DFT results

PET-OMat-S (machine-learned potential) run on HfSe2 (No. 122) finished: volume = 35.3 Å³/atom
MACE-MPA-0 (machine-learned potential) run on ordered Ta0.75Nb0.25C (No. 221) finished: lowest optical phonon at the zone centre (negative if imaginary) = 113.3 cm⁻¹
PW91 run on GaAlAsSb (No. 156) finished: bulk modulus = 53 GPa
DFT-PBE run on CuAuO2 (R-3m) finished: volume = 14.6 Å³/atom
PET-MAD-S 1.6+D3(BJ) (machine-learned potential) run on ordered In1.5Ga0.5O3 (No. 146) finished: volume = 11.8 Å³/atom
DFT-PBE run on SiGe (R-3m), +2% biaxial strain in the (0001) plane finished: lattice constant a = 4.046 Å, lattice constant c = 19.32 Å, density = 3.663 g/cm³, mean distance to the nearest neighbour = 2.435 Å, shortest distance from Si to its first shell of neighbours = 2.435 Å, longest distance from Si to its first shell of neighbours = 2.445 Å
DFT-PBE run on Nd2O2Se (P-3m1), -1% biaxial strain in the (0001) plane (remark: doubtful) finished: density of states within about 0.2 eV of the Fermi level = 2.265 states/eV per atom, energy relative to the unstrained cell = 2.290 meV/atom
SCAN run on AuFe (No. 166) finished: magnetic moment = 1.54 μB/atom